| crystal | symmetry | system | functional | remark | result |
|---|---|---|---|---|---|
| non-crystalline InGaZnO₄ | - | O atom (bonded to 1 In, 1 Ga and 1 Zn; 2.97 Å from the defect) at an O vacancy holding one H (charge -1; as H on metal; the missing O was bonded to 3 In and 1 Zn; nearest metals In at 2.1 Å, Zn at 2.3 Å, In at 2.5 Å, In at 2.8 Å and Ga at 3.0 Å) | HSE06 on r²SCAN geometries | such values missed their lab check; a learned potential made the glass; it may ionize in a larger cell; metals trap two of the electrons, and in HSE06 such forms are almost never as stable as charge +1; includes a lasting rearrangement of the glass | quadrupole coupling C_Q of ¹⁷O 4.30 MHz |
| cubic indium sesquioxide | - | Si_In–Hᵢ center, charge +2, C1 symmetry, local vibrational mode: the 3rd highest of 7, a bend or wag of H across its bond to O | DFT (r2SCAN) | - | share of the mode's kinetic energy (on the defect's H) 0.94; share of the mode's kinetic energy (on an O 0.98 Å from the defect's H) 0.04; angle of the motion from a ⟨110⟩ direction (for the defect's H) 7 degrees |
| gaseous SnMe2Cl2⁻ | - | doublet, anion of: dichlorodimethyltin | ωB97X-D3(BJ) | - | Sn-C distance (center to ligand) 2.158 Å; Sn-Cl distance (center to ligand) 2.575 Å; C-Sn-C angle 107 degrees; smallest C-Sn-Cl angle 94 degrees; largest C-Sn-Cl angle 95 degrees; Cl-Sn-Cl angle 164 degrees |
| decomposition CH₃NH* → CH₂NH* + H* over Ni-terminated δ-Ni₂Si(100), indexed with b < a < c | - | - | optB88-vdW//rev-vdW-DF2 | the same calculation in rev-vdW-DF2 missed its lab check | activation barrier from the adsorbed reactant 1.04 eV |
| NF⁺ formation from an isolated N₂F₂ molecule (e⁻ + N₂F₂ → NF + NF⁺ + 2e⁻) | - | parent molecule: difluorodiazene | ωB97M-V//ωB97X-D3(BJ) | - | thermochemical threshold energy at 0 K 16.14 eV |
| gas-phase reaction e + PF₃ → PF₂ + F⁺ + 2e | - | - | r²SCAN-D4//ωB97X-D3(BJ) | not checked against measurements | thermochemical threshold energy at 0 K 23.04 eV |
| nitrogen at the [1-10] tilt Σ11 (113) symmetric coincidence-site-lattice grain boundary in FCC Rh | - | one impurity atom per 0.84 nm² | DFT (r2SCAN) | this method missed its lab check | segregation energy from an interstitial site in bulk Rh (negative if bound) (most stable site) -0.52 eV |
| Ge-O bond breaking by HF(aq) in GeO₂ modeled as a Ge(OH)₃-OGe(OH)₃ cluster | - | associative pathway, 3 additional explicit waters, etchant concentration 1 mol/L | ωB97M-V/SMD//B3LYP-D4 | this method missed its lab check; the change with temperature is unreliable | Gibbs energy barrier at 80 °C (largest rise from the reactants or any minimum reached first) 44.9 kJ/mol; log10 of the Eyring rate per bond in s⁻¹ (80 °C, 1 mol/L of etchant) 6.2 |
| the gas-phase reaction HfCp2(OiPr)2 → HfCp2H(OiPr) + Me2CO | - | - | PBE0-D3(BJ) | not checked against measurements | reaction enthalpy at 298 K 173.9 kJ/mol; reaction entropy at 298 K and 1 bar 200 J/(mol K) |
| polar orthorhombic (Pca21) HfO2 with Sc on 12.5% of the cation sites and compensating vacancies on 3.12% of the O sites | - | stress-free, one quasi-random Hf28Sc4O62 cell, single domain, axis 1 the long one and 3 along the polarization as counted from fluorite | hybrid DFT (HSE06) | not checked against measurements | elastic constant C11 356 GPa; elastic constant C22 400 GPa; elastic constant C33 400 GPa; elastic constant C23 128 GPa; elastic constant C13 101 GPa; elastic constant C12 136 GPa |
| the reaction SiN* → N* + Si* on Al/Ni-terminated NiAl(110) | - | - | harmonic transition-state theory on optB88-vdW//rev-vdW-DF2 | the same calculation in rev-vdW-DF2 missed its lab check on barriers | log10 of the forward rate constant in s⁻¹ (200 °C) 2.5; log10 of the forward rate constant in s⁻¹ (300 °C) 4.4; log10 of the forward rate constant in s⁻¹ (400 °C) 5.7; log10 of the backward rate constant in s⁻¹ (300 °C, per site at unit coverages) 7.9 |
| α-Al₂O₃(0001)-supported Pd_6 cluster (bare support) | - | lowest-energy structure found, unreacted with the surface | DFT-PBEsol | the same calculation in r2SCAN+rVV10 missed its lab check | binding energy per atom against isolated adatoms (positive if bound) 1.21 eV; energy to detach one atom as an isolated adatom 1.76 eV; energy per atom relative to the bulk metal 1.53 eV; binding energy per atom against free atoms (positive if bound) 2.92 eV; energy to split into adsorbed clusters of 4 and 2 atoms 2.11 eV; energy to split into adsorbed clusters of 3 and 3 atoms 2.89 eV |
| α-arsenic(III) telluride | #12 | point defect Cl_Te, Wyckoff letter i, multiplicity 4, bonded to 3 As, mean bond length 2.80 Å | r²SCAN+rVV10 | this charge state isn't settled | distance from the Cl atom to its nearest neighbour, As (charge +1) 2.61 Å; displacement of the Cl atom from the lattice site (charge +1) 0.24 Å |
| gas-phase ion-pair formation e⁻ + Nb(NtBu)Br2 → NbBr2⁻ + NtBu⁺ (rearranged) + e⁻ | - | - | B2GP-PLYP-D3(BJ)//ωB97X-D3(BJ) | not checked against measurements; a ground state's spin is unsure | thermochemical threshold energy at 0 K 10.23 eV |
| the reaction SiH3CH3* → CH3* + SiH3* on Mo(110) | - | - | harmonic transition-state theory on RPBE//rev-vdW-DF2 | it probably has a faster way to split | log10 of the forward rate constant in s⁻¹ (200 °C) 7.9; log10 of the forward rate constant in s⁻¹ (300 °C) 8.8; log10 of the forward rate constant in s⁻¹ (400 °C) 9.5; log10 of the backward rate constant in s⁻¹ (300 °C, per site at unit coverages) 4.8; log10 of the reaction probability per collision from the gas (300 °C) 0.0 |
| gas-phase reaction Ir(hfac)(CO)2 → Ir(CO)2 + hfac | - | hfac: hexafluoroacetylacetonato | a collision-limit estimate on CCSD(T)//PBE0-D3(BJ) | not checked against measurements; spin-orbit coupling is treated only roughly | log10 of an upper bound on the high-pressure rate constant in s⁻¹ (200 °C) -29.5; log10 of an upper bound on the high-pressure rate constant in s⁻¹ (300 °C) -20.7; log10 of an upper bound on the high-pressure rate constant in s⁻¹ (400 °C) -14.5 |
| SiH3N(CH3)2 adsorbed on Si-terminated IrSi(011) (axes b < a < c) precovered with 3.8 PF3 per nm² | - | 1.57 nm² cell | RPBE//rev-vdW-DF2 | the same calculation in rev-vdW-DF2 missed its lab check on clean surfaces | adsorption energy (negative if bound) 1.01 eV |
| cobalt disilicide (CoSi₂) | #225 | freestanding 1.12-nm-thick (111)-oriented thin film, 11 atomic planes, both surfaces truncated at the Si plane 1.53 Å above the next Si plane, current in the [10-1] direction at 300 K | DFT (r2SCAN) | not checked against measurements | ballistic conductance per width (Fermi level shifted by -0.2 eV) 11.2 G₀/nm; ballistic conductance per width (Fermi level shifted by -0.1 eV) 10.1 G₀/nm; ballistic conductance per width (Fermi level shifted by +0.1 eV) 10.2 G₀/nm; ballistic conductance per width (Fermi level shifted by +0.2 eV) 10.0 G₀/nm |
| extra F atom at an interstitial site near the amorphous HfO₂/amorphous InGa₃Zn₂O₈ interface | - | defect bonded to 1 Hf and 1 Zn at q = +1 and to 2 Hf and 1 Zn at q = -1, located in amorphous HfO₂ 0.1 Å from interface 1 | TASK | one site in one model; the same calculation in HSE06 missed its lab check | effective correlation energy U (charge 0) 0.61 eV |
| reaction Ru(cymene)(chd)* + O* → Ru(cymene)* + cyclo[CH(O)CH2CH2CHCHCH]* on Ru(10-15) | - | chd: 1,3-cyclohexadiene, cymene: p-cymene | RPBE//rev-vdW-DF2 | this method puts whole depositions too far uphill | reaction energy (each species adsorbed separately) 0.57 eV |
| gas-phase abstraction Ru(dmbd)(CO)3 + OH → Ru(CH3C(CH2)C(CH2)CH2)(CO)3 + H2O | - | dmbd: 2,3-dimethylbutadiene | r²SCAN-D4//ωB97X-D3(BJ) | the same calculation in ωB97M-V missed its lab check on activation energies | activation enthalpy at 298 K (from separated reactants, doublet path) -31.8 kJ/mol |
| (100) face of Cu₂O with 5.6 bridging OH groups per square nanometer, as a model of natively oxidized copper, against amorphous SiO₂ with 4.1 OH groups per square nanometer | - | initial uptake of bis(2,4-dimethylpentadienyl)ruthenium with no inhibitor, p_precursor = 10 Pa | transition-state theory on optB88-vdW//r²SCAN+rVV10 (no better than guessing on published processes) | r2SCAN+rVV10 missed its lab check on sticking probabilities; first steps on ideal surfaces, not a film's selectivity; one patch of a glass that a learned potential made; the slab has a lower form; this approach missed its lab check on selectivity; uptake on SiO2 is rough; uptake on oxidised Cu may be too low | log10 of the uptake rate on oxidised Cu over that on SiO2 (250 °C) -1.3; log10 of the uptake rate on oxidised Cu over that on SiO2 (350 °C) -1.4 |
| interstitial O near the interface of amorphous Al2O3 on amorphous InGa3Zn2O8 | - | 1.6 Å into the amorphous InGa3Zn2O8 from interface 2, bonded to 1 O at charge +2, bonded to 2 Ga + 1 Zn at charge -2, Fermi level at the VBM of amorphous InGa3Zn2O8, against O2 molecules | HISS | one site in one model; includes a wider rearrangement of the stack; not converged with the cell's size; not checked against measurements | formation energy (charge +2) -3.19 eV |
| surface decomposition of CH₂CHCHC* to CHCHCHC* + H* on the Si termination of TiSi₂(111) in the C54 phase | - | - | optB88-vdW//rev-vdW-DF2 | not checked against measurements; the surface itself rearranges | reaction energy (each species adsorbed separately) 0.16 eV |
| the gas-phase reaction cyclo[C(CH2)CHCHCHCH] → cyclo[C(CH)CHCHCHCH] + H | - | - | a collision-limit estimate on ωB97M(2)//PBE0-D3(BJ) with Lindemann falloff | not checked against measurements | log10 of an upper bound on the rate constant in s⁻¹ (300 °C, in 100 Pa of N2) -25.7 |
| reaction Al(C2H5)3* + TiCpCl3* → Al(C2H5)3Cl* + TiCpCl2* on Al-terminated Al3Ti(110) | - | - | harmonic transition-state theory on rev-vdW-DF2 | this method missed its lab check on barriers; no saddle was found on the path; a reactant or product has no intact minimum | log10 of the backward rate constant in s⁻¹ (300 °C, per site at unit coverages) 3.5 |
| Si(111) surface with each topmost Si atom bonded to one H atom | - | etch step (*Si)3Si• + CCl4(g) → (*Si)3SiCl + CCl3(g) (the dangling bond taking Cl from CCl4), simulation cell of 1.15 nm² | r²SCAN+rVV10 | - | change in the cell's outward dipole (after the step, with any gaseous product gone, from the surface before the step) -0.12 e Å |
| unsupported 6-cation-layer (001) slab cleaved from ferroelectric o-HfO₂ (Pca21) | - | c is the polar axis, F⁻ adsorption on the positive side and F-for-O substitution on the negative side, each at 2 per 26 Å², sides assigned from the as-cleaved polarization | r²SCAN on r²SCAN+rVV10 geometries | not checked against measurements; the film left that phase as it relaxed, and what it became depends on the search | excess energy per surface area (mean of both faces, relative to the crystal and free HF and H2O at 0 K) -0.225 J/m²; energy relative to the bulk monoclinic (P21/c) phase and free HF and H2O at 0 K 0.2 meV per cation; vacuum level at the polarization's positive face minus that at its negative face 0.00 eV |
| reaction CHCHCHCHCH* + O* → CHCHCHCHC* + OH* on the W(110) surface | - | - | RPBE//rev-vdW-DF2 | - | activation barrier from the separately adsorbed reactants 1.25 eV |
| gas-phase reaction e + VOBr → VO + Br⁺ + 2e | - | - | B2GP-PLYP-D3(BJ)//ωB97X-D3(BJ) | not checked against measurements | thermochemical threshold energy at 0 K 15.52 eV |
| amorphous In-Ga-Zn oxide (In:Ga:Zn = 4:2:3) | - | Ga atom (bonded to 4 O; 3.83 Å from the defect) at an O vacancy holding one H (charge +1; as H on metal; the missing O was bonded to 2 In and 2 Ga; nearest metals Ga at 1.8 Å, Ga at 2.1 Å, In at 2.5 Å, In at 2.5 Å and Zn at 3.2 Å) | LAK on r²SCAN geometries | such values missed their lab check; a learned potential made the glass; the sign means little, as η is near 1 | quadrupole coupling C_Q of ⁷¹Ga -8.2 MHz |
| aqueous [Pb(HO2)(OH)(H2O)2] | - | distorted seesaw, singlet, ligand bound by 1 O, protonated at O; ligand, in any protonation state: peroxide | ωB97M-V/SMD//B3LYP-D4 with no outer waters | - | intrinsic atomic orbital charge on Pb 1.23 e; intrinsic atomic orbital charge on the HO2 ligand -0.77 e; intrinsic atomic orbital charge on the hydroxide ligand -0.61 e; mean intrinsic atomic orbital charge per water ligand 0.08 e; intrinsic atomic orbital charge on the most positive H 0.423 e |